Calculated properties

crystal & method & lattice constant a [Å] & experiment \\
\hline
pyrochlore AgO$_3$Sb & revPBE & 10.511 & a = 10.23 Å (cubic) \\
Mo$_2$Zr Laves phase & LAK & 7.695 & a = 7.596 Å (C15) \\